DFT results

When an O atom (neighbours Ga at 1.81 Å (which has 4 O), Zn at 1.91 Å (4 O), Zn at 1.91 Å (4 O)) in a-Ga-Zn-O (cation ratio Ga:Zn = 1:1) (defect-free, quenched sample 6, 1 eV broadening, energy scale calibrated to ZnO's measured peak) is calculated with LAK with a full core hole on r²SCAN geometries (remark: not checked against measurements; a learned potential made the glass), the σ_peak (O K-edge absorption, 1st of 4 peaks) is 0.97 Mb, the O K-edge absorption cross section at the 2nd of 4 peaks is 0.75 Mb, the absolute height of the 3rd of 4 oxygen K-edge absorption peaks is 0.61 Mb and the O K-edge NEXAFS peak height (absolute cross section, 4th of 4 peaks) is 0.47 Mb.

We ran BEEF-vdW on rescaled rev-vdW-DF2 geometries on Si-terminated C49-TiSi2(021) with one Ti atom 4.2 Å below the surface replaced by As (axes a < c < b) (remark: the same calculation in rev-vdW-DF2 missed its lab check on pure metals; the real surface would probably be partly covered by its own adatoms) and found that its As-on-Ti defect formation energy E_f (chemical potentials: gas-phase AsH3 − 3/2 H2 for As, elemental solid for Ti) is 4.02 eV.

We ran DFT (PBEsol) on the band of the Si-O stretch of O bonded to Hf and Si (mixed with the Hf-O stretch of O bonded to Hf and Si; motion of the slab's own bonds; one mode per cell) at the reacting site after the step O-HfCl3* + glycol → O-HfCl2(OCH2CH2OH)* + HCl (earlier: HfCl4 binds at O-H and loses Cl as HCl) on SiO2(101) (α-cristobalite, 4.9 single silanols/nm²) (1.6 nm² cell) (remark: another conformer than in r2SCAN+rVV10; the product may have lower forms) and found that its mean bond length ⟨r⟩ of the stretching bonds is 1.626 Å.

We ran rev-vdW-DF2 on the band of the Si-N stretch of NH bonded to Hf and Si (one mode per cell) at the reacting site after the step N-H* + Hf(MeCp)2Me(OMe) → N-Hf(MeCp)2(OMe)* + CH4 on β-Si3N4(0001) with NH2 and NH coverages of 6.0 and 6.0 nm⁻² (1.5 nm² cell) (remark: not checked against measurements; the product may have lower forms) and found that its absolute IR intensity A per cell (E-field perpendicular to the surface) is 140 km/mol.

When an O atom (bonded to 2 In and 1 Ga at 1.89 to 2.30 Å) in a-In–Ga–Zn–O with cation ratio In:Ga:Zn = 2:1:3 (defect-free, quenched sample 3) is calculated with r²SCAN with semicore states (remark: such values missed their lab check; a learned potential made the glass), the ¹⁷O quadrupole coupling constant (C_Q) is 4.99 MHz.

We ran DD-PBE0 on HSE06 geometries on interstitial Mo in alpha-Al2O3 (R-3c) (charge +1, spin 1/2, about Ci symmetry, nucleus: Al with 6 O at 1.84 to 1.97 Å, 3.69 Å from the atom with the most spin, mean of 2 alike) and found that its ²⁷Al quadrupolar coupling constant is -2.98 MHz and its Voronoi spin population of the atom is 0.002 electrons.

We ran optB88-vdW//rev-vdW-DF2 on the formation of Al(CH3)Cl* and CH3* from Al(CH3)2Cl* on the Al/Rh-terminated (110) facet of RhAl already carrying 15.8 Rh adatoms per nm² (1.01 nm² cell) (remark: the same calculation in rev-vdW-DF2 missed its lab check on clean surfaces' barriers; an adsorbed state may be short-lived; it may split as it lands; no saddle, as the path falls straight to the products; the top lies below the separated reactants or products) and found that its ΔE_max of the proposed path vs. adsorbed reactant is -0.07 eV.

We ran PBEsol ΔSCF on r²SCAN+rVV10 geometries on an N atom (in C8H20N2Si; bonded to 2 C and Si) of reacted SiH2(NEt2)2 (split into C8H21N2Si (on Mo) and H (on Mo)) on pristine molybdenum (110) substrate (coverage 0.65 per nm²) (remark: its lab check passed, but had no case like this; other products may be lower) and found that its N 1s binding energy (referenced to the Fermi level, calibrated to one measured line) is 398.30 eV.